Crystal, Space group, Case, Theory, Remark, Result
LuPdGa2, Cmcm, "r2SCAN structure, axes a < c < b", HSE06 + Boltzmann transport with a constant mean free path, the same calculation in r2SCAN missed its lab check, "low-field ordinary Hall constant at 295 K for a field applied along the a direction (positive if hole-like) 3.19 ×10⁻¹⁰ m³/C; low-field Hall coefficient R_0 for H ∥ b at T = 295 K 5.43 ×10⁻¹⁰ m³/C; ordinary Hall coefficient R_0 in the low-field limit (T = 295 K, H ∥ c, negative for electrons) 3.25 ×10⁻¹⁰ m³/C; ordinary Hall coefficient R_0 in the weak-field limit at 295 K, averaged over directions (negative for electron-like carriers) 3.96 ×10⁻¹⁰ m³/C"
"aqueous conversion of [Ru(OH)4(H2O)2] (octahedral, triplet) to [Ru(OH)4(H2O)] (trigonal bipyramidal, singlet)", -, balanced by liquid water, ωB97M-V/SMD//B3LYP-D4 with 12 explicit outer waters and a learned potential's vibrations, not checked against measurements; unsure by about 10 kJ/mol, change in standard Gibbs free energy at 25 °C 35.0 kJ mol⁻¹
bare cobalt(0001), -, "full inhibitor layer of acetic acid (bound by AcOH → C2H3O2* + ½ H2), 1.47 nm² cell, 6.8 molecules per nm²", RPBE//r²SCAN+rVV10, r2SCAN+rVV10 missed its lab check on layers' densities and losses, total reaction energy of the layer divided by its number of molecules 0.24 eV; reaction energy for reinstating the most weakly bound molecule in the layer 1.12 eV
gaseous Zr(NHtBu)4, -, -, PBE0-D3(BJ), -, central-atom-to-ligand Zr-N distance 2.057 Å; IAO atomic charge at the Zr centre 1.42 e; atoms-in-molecules (AIM) charge of the central Zr atom 2.45 e
interfacial P in the Mo(110)/Si3N4(0001) coincidence interface (beta polymorph of Si3N4), -, "substituting for Mo 1.2 Å from the interface plane, one solute atom per 1.05 nm², matched at 15:2 surface cells, rotated by 19.5°, Si3N4 strained by 3.6% and 1.5%", r2SCAN, "not checked against measurements; an idealized interface, with no sites tried inside the Si3N4", energy of the segregated solute minus that of the solute on a substitutional site in bulk Mo -1.15 eV
"pyrrole adsorbed on Si(100)-(2×1), with one H on each dimer atom", -, "coverage 0.85 per nm², intact", r²SCAN+rVV10, not checked against measurements, "E_slab+ads − E_slab − E_ads,free -0.29 eV"
CH3OH(ads) → CH3(ads) + OH(ads) on Ir(211), -, -, RPBE//rev-vdW-DF2, not checked against measurements, "reaction energy relative to isolated adsorbed species, without coadsorbate interactions -1.12 eV"
ordered Hf0.5Zr0.5O2, Pc, "substitutional Al impurity at the Hf site, polar orthorhombic phase, Hf and Zr in alternate (001) planes, charge 0, spin 1/2, about C1 symmetry", PBEsol on HSE06 geometries, "a lower, rearranged state exists", sum of Al atomic spin populations -0.01 electrons; sum of Hf atomic spin populations -0.01 electrons; sum of O atomic spin populations 1.03 electrons; sum of Zr atomic spin populations -0.01 electrons
the (31-41) twin boundary in hcp Zr, -, -, PBEsol, the same calculation in r2SCAN missed its lab check; a lower structure may exist; may depend on the cell's size; the boundary is a wide layer, grain boundary energy 0.499 J/m^2
"HF-adsorbed α-quartz SiO2(0001) (0.7 molecules/nm², initially bare with Si–O–Si termination)", -, "reaction HF(g) → HF(surface, split or whole), 1.44 nm² cell", RPBE//r²SCAN+rVV10, "not checked against measurements; a rebuilt layer, which a real surface needn't reach", "coverage-averaged reaction energy, 0 → this coverage -1.19 eV"
"Ta-doped 2H-WS2 (P63/mmc, 12.5% of W sites substituted, 2.3×10²¹ cm⁻³)", -, "bulk layered crystal, periodic array of neutral dopants, at the undoped r2SCAN+rVV10 lattice, no spin-orbit coupling", r²SCAN on r²SCAN+rVV10 geometries, not checked against measurements, hole–dopant scattering potential (rms matrix element × cell volume) for states 1.14 Å⁻¹ apart and 0.96 eV from the band edge 81 eV Å³
gaseous Se(NEtMe)(OH), -, name: (ethylmethylamido)(hydroxo)selenium, r²SCAN-D4//ωB97X-D3(BJ), not checked against measurements; the ion is at best metastable, ionization energy (adiabatic) 7.43 eV
bare molybdenum(110), -, "full inhibitor layer of trimethylamine (bound by NMe3 → C3H8N* + ½ H2), 1.54 nm² cell, 3.3 molecules per nm²", r²SCAN+rVV10, this method missed its lab check on layers' densities and losses; its electronic state is in doubt, total reaction energy of the layer divided by its number of molecules -1.06 eV; reaction energy for reinstating the most weakly bound molecule in the layer -0.71 eV
vacuum-separated ZrO2 (111) slab containing 3 cation planes and constructed from the non-centrosymmetric orthorhombic structure (space group Pca2_1), -, "polar axis c, with 1 × (F⁻ added on the positive face and O replaced by F on the negative face) per 46 Å² cell", HSE06 on r²SCAN+rVV10 geometries, not checked against measurements, "specific surface energy (mean of both faces, relative to the crystal and free HF and H2O at 0 K) 0.73 J/m^2; energy measured from bulk monoclinic (P21/c) and reservoirs of free HF and H2O at 0 K 408.9 meV per cation; polymorph energy of the bulk from which the slab was cut, measured from the monoclinic (P21/c) bulk 62.7 meV per cation; energy change ΔE on adding charges to the faces of the bare film by uptake of HF and loss of H2O (per pair, negative when favoured) -2.650 eV; vacuum level offset ΔE_vac (positive polar face minus negative polar face) 0.37 eV; IP − IP_bare (each from the bulk valence band edge and averaged over both faces) 0.13 eV"
a-InGaZnO4, -, "O atom (bonded to 1 In, 2 Ga and 1 Zn; 3.12 Å from the defect) at an O vacancy holding one H (charge +1; as H on metal; the missing O was bonded to 1 In and 3 Ga; nearest metals Ga at 2.0 Å, Ga at 2.3 Å, Ga at 2.4 Å, In at 2.5 Å and Ga at 3.7 Å)", r2SCAN, such values missed their lab check; a learned potential made the glass, ¹⁷O quadrupole coupling constant (C_Q) 2.43 MHz; EFG tensor asymmetry 0.28
cleavage of the Ge-O bond in the Ge model cluster Ge(GeH3)3-OH by aqueous H3PO4, -, "3 further explicit waters, etchant at 1 mol/L, associative path", r²SCAN-D4/SMD//B3LYP-D4, "this method missed its lab check; the change with temperature is unreliable; rough, as its top isn't a saddle", "log₁₀(k_TST/s⁻¹) per bond (80 °C, [etchant] = 1 M) 3.2; log₁₀(k_TST/s⁻¹) per bond (160 °C, [etchant] = 1 M) 3.2"
a 3-atom Ir cluster on Ru(0001), -, unreacted with the surface, RPBE, the same calculation in r2SCAN+rVV10 missed its lab check, energy of the heaped or upright form less the flat-lying form 1.39 eV
(012) twin interface in NiSi (MnP type), -, -, r2SCAN, -, "radius of the largest interstitial hole, to the nearest nucleus 2.08 Å"
clean TiN(100) surface, -, "reaction [C4H9S]* + MoOF4 → F* + [C4H9S]MoOF3* at a full inhibitor layer of butanethiol (bound by BuSH → C4H9S* + ½ H2; 5.6 per nm²), 1.78 nm² cell", rev-vdW-DF2//r²SCAN+rVV10, "not checked against measurements; from a constrained structure, not a true saddle; the reference layer relaxed to a lower form; the top may be a constrained point on the way into the layer", TS energy relative to separated reactants 0.89 eV
Au, Fm-3m, substitutional Mo solute on the Au site at a coherent (111) twin boundary, r2SCAN, -, m_Mo at the fault-plane nearest site 2.51 Bohr magnetons; μ(Mo) far from the fault 2.42 Bohr magnetons
gaseous [GaCl2(NH2)]2, -, -, PBE0-D3(BJ), -, dipole moment μ 0.00 D; ε_HOMO -9.00 eV; calculated HOMO-LUMO energy gap 7.66 eV; E_ZPE 161.8 kJ mol⁻¹; entropy at 298 K and standard pressure 461 J/(mol K); harmonic frequency of the strongest IR band 898 1/cm
gaseous CF3OCH3, -, name: methyl trifluoromethyl ether, ωB97M-V//ωB97X-D3(BJ), -, O 2p character of the added electron's orbital in the dissociated anion 53 %; C 2p character of the added electron's orbital in the dissociated anion 34 %; F 2p character of the added electron's orbital in the dissociated anion 12 %; RMS radius of the excess-electron orbital in the fragmented anion 2.1 Å
"AlMe3 adsorbed on hydroxylated wurtzite ZnO(0001), with 5.6 bridging OH per nm²", -, "coverage 0.92 per nm², intact", rev-vdW-DF2//r²SCAN+rVV10, "not checked against measurements; partly dissociated, with a bond stretched by over 18%; the slab has an unscreened polarization field; counts from the monomer, though the vapour can be largely dimers; at best metastable, as a reacted form is lower in r2SCAN+rVV10; a bond of the surface opens", "E_slab+ads − E_slab − E_ads,free -1.93 eV"
clean (111) surface of copper, -, "band of the antisymmetric deformation of CH3 bonded to C (2 modes per cell) at the reacting site after the step EtSH → SEt* + H* (EtSH dissociates at a bond to H), 0.9 nm² cell", r²SCAN+rVV10, such values missed their lab check in r2SCAN+rVV10; the product may have lower forms, intensity-weighted mean harmonic frequency 1463 1/cm; harmonic wavenumber after deuteration (H → D) 1055 1/cm
Mo-doped polar orthorhombic (Pca2_1) ZrO2 with Mo on 6.25% of the cation sites and compensating vacancies on 3.12% of the cation sites, -, "stress-free, one quasi-random Zr29Mo2O64 cell", r²SCAN+rVV10, -, density ρ 5.943 g/cc; effective polar optical phonon frequency 295 1/cm
gas-phase reaction Si(NMe2)4 + H2O → Si(NMe2)3(OH) + HNMe2, -, -, ωB97M-V//PBE0-D3(BJ), not checked against measurements, "reaction enthalpy change, ΔH_rxn (298 K) -39.9 kJ mol⁻¹; ΔG_r at 298 K and 1 bar -54 kJ mol⁻¹; ΔG_r at 500 K and 1 bar -63 kJ mol⁻¹; ΔG_r at 700 K and 1 bar -72 kJ mol⁻¹"
a single Ni adatom on bare AlN(10-10), -, -, transition-state theory on rev-vdW-DF2 with r²SCAN+rVV10's prefactor, the same calculation in r2SCAN+rVV10 missed its lab check on barriers; functionals disagree on its spin, "surface-diffusion hop rate per path, second-lowest-barrier direction, 25 °C 2.5e-13 s⁻¹; surface-diffusion hop rate per path, second-lowest-barrier direction, 100 °C 3.4e-08 s⁻¹; surface-diffusion hop rate per path, second-lowest-barrier direction, 250 °C 0.025 s⁻¹; surface-diffusion hop rate per path, second-lowest-barrier direction, 400 °C 44 s⁻¹"
MoOI* dissociation to MoI* + O* over the hexagonal MoSi2(10-11) surface with Si termination, -, -, optB88-vdW//rev-vdW-DF2, this method puts whole depositions too far uphill, "reaction energy relative to isolated adsorbed species, without coadsorbate interactions 0.17 eV"
Bi⁻ + O channel of DEA to gaseous BiO, -, -, CCSD(T)//ωB97X-D3(BJ), not checked against measurements, minimum energy thermochemically required for the reaction at 0 K 2.59 eV
oxygen vacancy defect in an amorphous Al2O3 capacitor with top and bottom Pt(111) electrodes, -, "2.2 Å from the electrode's outer plane at interface 2, at a site bonded to 2 Al + 1 Pt, 9.9×10¹³ per cm²", LAK, one site in one model; run without spin, "number of electrons the electrode gains from the defect, from Bader analysis 1.17"
"Lu-doped InGaZnO4 (R3m, 25% of In sites substituted, 3.1×10²¹ cm⁻³)", -, "crystal with Ga and Zn in separate layers, periodic array of neutral dopants, at the undoped r2SCAN lattice, no spin-orbit coupling", HSE06 on r²SCAN geometries, this method missed its lab check, calculated ΔE_g on doping (host-like band edges) 0.286 eV
CaAuAl, Pnma, "r2SCAN structure, axes b < a < c", r²SCAN + SOC + Boltzmann transport with a constant relaxation time, the same calculation in r2SCAN missed its lab check on Hall coefficients for a constant mean free path, "low-field ordinary Hall constant at 295 K for a field applied along the a direction (positive if hole-like) 2.67 ×10⁻¹⁰ m³/C; low-field Hall coefficient R_0 for H ∥ b at T = 295 K -4.63 ×10⁻¹⁰ m³/C; ordinary Hall coefficient R_0 in the low-field limit (T = 295 K, H ∥ c, negative for electrons) 2.84 ×10⁻¹⁰ m³/C; ordinary Hall coefficient R_0 in the weak-field limit at 295 K, averaged over directions (negative for electron-like carriers) 0.293 ×10⁻¹⁰ m³/C"